crystal; space group; case; functional; remark; result; experiment
cubic MnTi2O4; Fd-3m, no. 227; +1% uniaxial strain along [110]; DFT (PBEsol); -; "electronic density of states near the Fermi level (within about 0.4 eV) 0.534 states/eV per atom; spin polarisation of the electronic states near the Fermi level -31.46 %; maximum spin magnetic moment on a single atom 3.598 μB; E_strain 0.487 meV per atom; uniaxial stress σ (positive in tension) 1.454 GPa"; -
In6GaSb7; R3m; -; MS2; doubtful; electronic density of states near the Fermi level (within about 0.4 eV) 0.034 states/eV per atom; -
trigonal TiTa5Al2C4; P3m1, no. 156; -2.4% uniaxial strain along [11-20], other dimensions held; DFT (LDA); -; "electronic density of states near the Fermi level (within about 0.4 eV) 0.273 states/eV per atom; E_strain 11.24 meV per atom; uniaxial stress σ (positive in tension) -11.65 GPa"; -
monoclinic Li4NbAu3O8; C2/m, no. 12; -; DFT (r2SCAN); -; electronic density of states near the Fermi level (within about 0.4 eV) 0.256 states/eV per atom; -
Hf5MoCN5; P3m1; at 8 GPa; DFT (r2SCAN); -; electronic density of states near the Fermi level (within about 0.4 eV) 0.330 states/eV per atom; -
cubic MnAu; Pm-3m, no. 221; -; vdW-DF; -; "electronic density of states near the Fermi level (within about 0.4 eV) 0.623 states/eV per atom; maximum spin magnetic moment on a single atom 4.197 μB"; MnAu (distorted CsCl type, P4/mmm): ordered moment = 3.5 μB (for Mn)
orthorhombic CoGe2; Cmce, no. 64; +1% uniaxial strain along [010]; vdW-DF2; -; electronic density of states near the Fermi level (within about 0.4 eV) 0.435 states/eV per atom; -
cubic MnS2; Pa-3, no. 205; spins ferromagnetic; DFT (LDA); -; "electronic density of states near the Fermi level (within about 0.4 eV) 0.752 states/eV per atom; spin polarisation of the electronic states near the Fermi level -92.43 %; maximum spin magnetic moment on a single atom 1.048 μB"; MnS2 (pyrite, Pa-3): ordered moment = 5 μB (for Mn)
Hf2ZrNbO8; Pmm2; +1.6% biaxial strain in the (001) plane; DFT (PBE); doubtful; electronic density of states near the Fermi level (within about 0.4 eV) 0.302 states/eV per atom; -
tetragonal Mn2PdZn; P4/mmm, no. 123; -; DFT (PBE); -; "electronic density of states near the Fermi level (within about 0.4 eV) 0.801 states/eV per atom; maximum spin magnetic moment on a single atom 3.665 μB"; -
GdFeO3-type BiNiO3; -; +3% biaxial strain in the (001) plane; DFT (LDA); -; "electronic density of states near the Fermi level (within about 0.4 eV) 0.492 states/eV per atom; E_strain 12.55 meV per atom; mean in-plane stress σ∥ (positive = tensile) 6.387 GPa"; -
Li4Fe4As3Bi; P4mm; spins alternating (100) planes; AM05; -; "electronic density of states near the Fermi level (within about 0.4 eV) 0.535 states/eV per atom; maximum spin magnetic moment on a single atom 1.555 μB; total energy with respect to the ferromagnetically initialised solution -70.72 meV per Fe atom"; -
CoCu; C2/m; R-3m order; DFT (PBE); -; "electronic density of states near the Fermi level (within about 0.4 eV) 0.966 states/eV per atom; spin polarisation of the electronic states near the Fermi level -64.85 %; maximum spin magnetic moment on a single atom 1.634 μB; E − E(Cm ordering) 3.975 meV per atom"; -
tetragonal LaMnSi; P4/nmm, no. 129; no spin; DFT (LDA); -; electronic density of states near the Fermi level (within about 0.4 eV) 1.309 states/eV per atom; -
monoclinic TiSn3S8; Pm, no. 6; +1.6% biaxial strain in the (001) plane, other dimensions held; vdW-DF-cx; -; electronic density of states near the Fermi level (within about 0.4 eV) 0.138 states/eV per atom; -
monoclinic ordered Sn0.25Ge1.75C; Cm, no. 8; -; GFN1-xTB (tight binding); -; electronic density of states near the Fermi level (within about 0.4 eV) 0.111 states/eV per atom; -